{"formula": "GaAl3B2P6", "sg": "P3m1", "xc": "PET-OMAD-S (machine-learned potential)", "second-order elastic constant C44 [GPa]": 46.27, "Poisson's ratio (Voigt–Reuss–Hill average)": 0.272, "Vickers hardness predicted by an empirical model [GPa]": 7.950, "polycrystalline longitudinal sound velocity [km/s]": 7.650, "transverse acoustic velocity v_T in polycrystalline form [km/s]": 4.283, "Debye temperature from elastic wave velocities [K]": 549.1}
{"formula": "La3ZnIn2", "sg": "P4/mmm", "xc": "PET-MAD-S 1.6 (machine-learned potential)", "second-order elastic constant C44 [GPa]": 25.91, "Poisson's ratio (Voigt–Reuss–Hill average)": 0.354, "polycrystalline longitudinal sound velocity [km/s]": 2.945, "transverse acoustic velocity v_T in polycrystalline form [km/s]": 1.401, "Debye temperature from elastic wave velocities [K]": 153.1}
{"formula": "AlTaZrC", "sg": "P63mc", "xc": "PET-MAD-S 1.6 (machine-learned potential)", "second-order elastic constant C44 [GPa]": 126.6, "Poisson's ratio (Voigt–Reuss–Hill average)": 0.194, "polycrystalline longitudinal sound velocity [km/s]": 5.764, "transverse acoustic velocity v_T in polycrystalline form [km/s]": 3.550, "Debye temperature from elastic wave velocities [K]": 466.1}
{"formula": "FeAsF6", "sg": "R-3", "xc": "MACE-MPA-0 (machine-learned potential)", "remark": "not the ground state; doubtful: it relaxed to a cell whose proportions differ from the given one's by over 8%", "second-order elastic constant C44 [GPa]": 65.30, "Poisson's ratio (Voigt–Reuss–Hill average)": 0.275, "polycrystalline longitudinal sound velocity [km/s]": 6.401, "transverse acoustic velocity v_T in polycrystalline form [km/s]": 3.567, "Debye temperature from elastic wave velocities [K]": 466.1}
{"formula": "half-Heusler BiCoHf", "xc": "PBEsol", "second-order elastic constant C44 [GPa]": 60.14, "Poisson's ratio (Voigt–Reuss–Hill average)": 0.277, "polycrystalline longitudinal sound velocity [km/s]": 4.250, "transverse acoustic velocity v_T in polycrystalline form [km/s]": 2.361, "Debye temperature from elastic wave velocities [K]": 293.0}
{"formula": "AgPtZrMg", "sg": "F-43m", "xc": "PBEsol", "second-order elastic constant C44 [GPa]": 52.98, "direction-averaged Drude plasma frequency [eV]": 4.464, "ρ × λ (directional average) [10⁻¹⁶ Ω m²]": 11.44, "Poisson's ratio (Voigt–Reuss–Hill average)": 0.370, "polycrystalline longitudinal sound velocity [km/s]": 4.322, "transverse acoustic velocity v_T in polycrystalline form [km/s]": 1.960}
{"formula": "NbTi3CN3", "sg": "R3m", "xc": "PET-MAD-S 1.6 (machine-learned potential)", "second-order elastic constant C44 [GPa]": 180.9, "Poisson's ratio (Voigt–Reuss–Hill average)": 0.252, "polycrystalline longitudinal sound velocity [km/s]": 8.723, "transverse acoustic velocity v_T in polycrystalline form [km/s]": 5.026, "Debye temperature from elastic wave velocities [K]": 770.3}
{"formula": "chalcopyrite CuGaS2", "sg": "I-42d", "lab value": "Debye temperature 356 K (T to 0 K limit)", "xc": "PBEsol", "second-order elastic constant C44 [GPa]": 52.40, "highest zone-center phonon frequency of the computed cell [cm^-1]": 355.1, "Poisson's ratio (Voigt–Reuss–Hill average)": 0.310, "polycrystalline longitudinal sound velocity [km/s]": 5.550, "transverse acoustic velocity v_T in polycrystalline form [km/s]": 2.912, "Debye temperature from elastic wave velocities [K]": 368.0}
{"formula": "AlTa2W", "sg": "P42/mmc", "xc": "EAM (force field)", "remark": "doubtful: the cell is unstable against strain in DFT", "second-order elastic constant C44 [GPa]": 50.54, "Poisson's ratio (Voigt–Reuss–Hill average)": 0.334, "polycrystalline longitudinal sound velocity [km/s]": 4.636, "transverse acoustic velocity v_T in polycrystalline form [km/s]": 2.314, "Debye temperature from elastic wave velocities [K]": 295.5}
{"formula": "Zn7S4Se3", "sg": "R3m", "xc": "Stillinger-Weber (force field)", "second-order elastic constant C44 [GPa]": 29.31, "Poisson's ratio (Voigt–Reuss–Hill average)": 0.334, "polycrystalline longitudinal sound velocity [km/s]": 5.205, "transverse acoustic velocity v_T in polycrystalline form [km/s]": 2.600, "Debye temperature from elastic wave velocities [K]": 314.1}
{"formula": "TaWTiRu", "sg": "F-43m", "xc": "LDA", "second-order elastic constant C44 [GPa]": 75.59, "Poisson's ratio (Voigt–Reuss–Hill average)": 0.346, "polycrystalline longitudinal sound velocity [km/s]": 5.151, "transverse acoustic velocity v_T in polycrystalline form [km/s]": 2.499, "Debye temperature from elastic wave velocities [K]": 339.7}
{"formula": "ZnPt5", "sg": "P4/mmm", "xc": "PET-OMat-S (machine-learned potential)", "second-order elastic constant C44 [GPa]": 74.10, "Poisson's ratio (Voigt–Reuss–Hill average)": 0.382, "polycrystalline longitudinal sound velocity [km/s]": 3.940, "transverse acoustic velocity v_T in polycrystalline form [km/s]": 1.724, "Debye temperature from elastic wave velocities [K]": 233.6}
{"formula": "LiBaAlSb2", "sg": "I-4m2", "xc": "PET-OMat-S (machine-learned potential)", "second-order elastic constant C44 [GPa]": 13.40, "Poisson's ratio (Voigt–Reuss–Hill average)": 0.291, "polycrystalline longitudinal sound velocity [km/s]": 3.485, "transverse acoustic velocity v_T in polycrystalline form [km/s]": 1.891, "Debye temperature from elastic wave velocities [K]": 205.6}
{"formula": "PtCa2Se", "sg": "R-3m", "xc": "PET-OMat-S+D3(BJ) (machine-learned potential)", "second-order elastic constant C44 [GPa]": 41.54, "Poisson's ratio (Voigt–Reuss–Hill average)": 0.265, "polycrystalline longitudinal sound velocity [km/s]": 3.912, "transverse acoustic velocity v_T in polycrystalline form [km/s]": 2.214, "Debye temperature from elastic wave velocities [K]": 251.8}
{"formula": "ordered Hg0.75Mg0.25Se", "sg": "R3m", "xc": "PBEsol", "second-order elastic constant C44 [GPa]": 12.24, "Poisson's ratio (Voigt–Reuss–Hill average)": 0.371, "polycrystalline longitudinal sound velocity [km/s]": 3.149, "transverse acoustic velocity v_T in polycrystalline form [km/s]": 1.427, "Debye temperature from elastic wave velocities [K]": 157.4}
{"formula": "NbSiP", "sg": "P4/nmm", "xc": "PET-MAD-S 1.6 (machine-learned potential)", "second-order elastic constant C44 [GPa]": 50.70, "Poisson's ratio (Voigt–Reuss–Hill average)": 0.268, "polycrystalline longitudinal sound velocity [km/s]": 6.929, "transverse acoustic velocity v_T in polycrystalline form [km/s]": 3.899, "Debye temperature from elastic wave velocities [K]": 521.3}
{"formula": "GaSr2O4", "sg": "I4/mmm", "xc": "HSE06", "second-order elastic constant C44 [GPa]": 10.08, "Poisson's ratio (Voigt–Reuss–Hill average)": 0.382, "polycrystalline longitudinal sound velocity [km/s]": 5.377, "transverse acoustic velocity v_T in polycrystalline form [km/s]": 2.347, "Debye temperature from elastic wave velocities [K]": 330.3}
{"formula": "ZrLaSbO6", "sg": "P312", "xc": "PET-MAD-S 1.6 (machine-learned potential)", "second-order elastic constant C44 [GPa]": 56.38, "Poisson's ratio (Voigt–Reuss–Hill average)": 0.315, "polycrystalline longitudinal sound velocity [km/s]": 5.998, "transverse acoustic velocity v_T in polycrystalline form [km/s]": 3.120, "Debye temperature from elastic wave velocities [K]": 426.3}
{"formula": "ordered Mg0.5Cd0.5GeAs2", "sg": "I-4", "xc": "PET-OMat-S (machine-learned potential)", "second-order elastic constant C44 [GPa]": 33.58, "Poisson's ratio (Voigt–Reuss–Hill average)": 0.280, "polycrystalline longitudinal sound velocity [km/s]": 4.263, "transverse acoustic velocity v_T in polycrystalline form [km/s]": 2.356, "Debye temperature from elastic wave velocities [K]": 264.0}
{"formula": "W2CuNi", "sg": "P4/mmm", "xc": "PET-OMat-S (machine-learned potential)", "second-order elastic constant C44 [GPa]": 142.1, "Poisson's ratio (Voigt–Reuss–Hill average)": 0.352}
{"formula": "Zn2AuLaGe", "sg": "I4mm", "xc": "PET-OMat-S (machine-learned potential)", "second-order elastic constant C44 [GPa]": 43.26, "Poisson's ratio (Voigt–Reuss–Hill average)": 0.316, "polycrystalline longitudinal sound velocity [km/s]": 3.779, "transverse acoustic velocity v_T in polycrystalline form [km/s]": 1.959, "Debye temperature from elastic wave velocities [K]": 238.1}
{"formula": "InRbO2", "sg": "R3m", "xc": "MACE-MPA-0 (machine-learned potential)", "second-order elastic constant C44 [GPa]": 20.99, "Poisson's ratio (Voigt–Reuss–Hill average)": 0.304, "polycrystalline longitudinal sound velocity [km/s]": 4.709, "transverse acoustic velocity v_T in polycrystalline form [km/s]": 2.499, "Debye temperature from elastic wave velocities [K]": 327.4}
{"formula": "Ti4IrAu", "sg": "P4/mmm", "xc": "HSE06", "second-order elastic constant C44 [GPa]": 121.3, "Poisson's ratio (Voigt–Reuss–Hill average)": 0.280, "polycrystalline longitudinal sound velocity [km/s]": 5.393, "transverse acoustic velocity v_T in polycrystalline form [km/s]": 2.980, "Debye temperature from elastic wave velocities [K]": 391.8}
{"formula": "TlSiP", "sg": "R3m", "xc": "PET-MAD-S 1.6 (machine-learned potential)", "second-order elastic constant C44 [GPa]": 27.66, "Poisson's ratio (Voigt–Reuss–Hill average)": 0.286, "polycrystalline longitudinal sound velocity [km/s]": 4.259, "transverse acoustic velocity v_T in polycrystalline form [km/s]": 2.329, "Debye temperature from elastic wave velocities [K]": 265.3}